First-principles data

When a sheet of Sn2PtS4Se2 (-0.8% biaxial strain in its plane) is calculated with r²SCAN, the conduction band minimum below the vacuum level is 4.8 eV.

We ran GGA-PBEsol on ordered Ga0.5Al0.5As (space group Pmc21, no. 26) and found that its density is 4.499 g/cm^3, its mean distance to the closest neighbouring atom is 2.450 Å, its unit cell dimension a is 3.999 Å, its cell length b is 6.917 Å, its cell parameter along the c axis is 6.579 Å and its mean As-site bond distance (CN = 4) is 2.454 Å.